DFT results

Task: estimate the rMS-RPBEl result for Bi substituting for Si (site 3 of 3) in Mg9Si5 (P63/m) (1 in 10).
Answer: electronic DOS in a window of about ±0.4 eV centered on the Fermi energy 0.221 states/eV per atom

Q: What does hybrid DFT (HSE06) give for Se substituting for O (site 4 of 11) in Bi4Ta2O11 (P-1) (1 in 22)?
A: The calculated width of the largest electronic gap close to E_F is 3.416 eV and the calculated HOMO-LUMO gap is 3.416 eV.

Task: estimate the DFT-PBEsol result for N substituting for O (site 1 of 8) in Ti2TaNbO8 (Cm) (1 in 32).
Answer: electronic DOS in a window of about ±0.4 eV centered on the Fermi energy 0.429 states/eV per atom

Task: estimate the SCAN+rVV10 result for ScAlN2 (R3m).
Answer: calculated width of the largest electronic gap close to E_F 3.112 eV and calculated HOMO-LUMO gap 3.112 eV

Q: What does revTPSS give for P(Al) (q = 0) (site 1 of 2) in In3GaAl2P6 (Pm, No. 6) (24-atom cell, chemical potentials of the pure elements) (remark: doubtful: it includes the strain energy of another functional's geometry)?
A: The defect formation enthalpy ΔH_f is 3.10 eV.

Q: What does DFT (r2SCAN) give for Cu2ZnSiS2Te2 (Fmm2)?
A: The direction-averaged hole mass m_h (harmonic mean) is 0.442 m_0.

Task: estimate the DFT-PBEsol result for Al substituting for Ge (site 2 of 3) in ZrNi6Ge6 (P-31m) (1 in 18).
Answer: energy of substitution -0.60 eV

Task: estimate the r²SCAN+SOC result for a neutral Rh vacancy in V6RhPd (Pm-3) (32-atom cell, from the pure elements) (remark: doubtful: it includes the strain energy of another functional's geometry).
Answer: defect formation enthalpy ΔH_f 4.73 eV

Q: What does PET-OMat-S+D3(BJ) (machine-learned potential) give for a sheet of CaHI (P4/nmm) (1 layer)?
A: The cleavage energy is 0.29 J/m².

Q: What does DFT (LDA) give for the (100) face of BaSn2Ge2 (I4/mmm, No. 139) (9.8 Å thick film)?
A: The calculated band-gap energy is 0.00 eV.

Q: What does MEAM (force field) give for the (100) surface of Ag2Cu3 (P4/mmm) (9.7 Å film)?
A: The surface formation energy is 1.17 J/m².

Q: What does HISS give for the (101) face of Y3PdCu2 (P4/mmm, No. 123) (9.8 Å thick film) (remark: doubtful: it includes the strain energy of another functional's geometry)?
A: The surface formation energy is 1.35 J/m².